DFT results

Calculations on BiK<sub>2</sub>F<sub>8</sub> (#12) with r2SCAN shifted to the HSE06 gap yield a photon energy hν at the 1 per micron onset of direct absorption of 4.09 eV, a computed excess of the optical onset over the energy gap of 0.25 eV, a photon energy hν at the 10 per micron onset of direct absorption of 4.76 eV, an α at 589 nm (direct transitions only) of 0.00 per μm and an ideal PCE at 0.5 μm absorber thickness (direct transitions only) of 0.0 %.
Calculations on C14H6Dy2K2O18 (P-1) with r2SCAN+rVV10 shifted to the HSE06 gap (remark: 4f levels left out) yield a photon energy hν at the 1 per micron onset of direct absorption of 4.53 eV, a computed excess of the optical onset over the energy gap of 0.01 eV, a photon energy hν at the 10 per micron onset of direct absorption of 5.03 eV, an α at 589 nm (direct transitions only) of 0.00 per μm and an ideal PCE at 0.5 μm absorber thickness (direct transitions only) of 0.0 %.
Calculations on Cs2RbBr3 (Immm) with r2SCAN+rVV10 shifted to the HSE06 gap yield a photon energy hν at the 1 per micron onset of direct absorption of 5.55 eV, a computed excess of the optical onset over the energy gap of 0.02 eV, a photon energy hν at the 10 per micron onset of direct absorption of 6.22 eV, an α at 589 nm (direct transitions only) of 0.00 per μm and an ideal PCE at 0.5 μm absorber thickness (direct transitions only) of 0.0 %.
Calculations on Mg<sub>3</sub>Ag<sub>2</sub>Cl<sub>8</sub> (#12) with r2SCAN shifted to the HSE06 gap yield a photon energy hν at the 1 per micron onset of direct absorption of 5.18 eV, a computed excess of the optical onset over the energy gap of 0.57 eV, a photon energy hν at the 10 per micron onset of direct absorption of 6.28 eV, an α at 589 nm (direct transitions only) of 0.00 per μm and an ideal PCE at 0.5 μm absorber thickness (direct transitions only) of 0.0 %.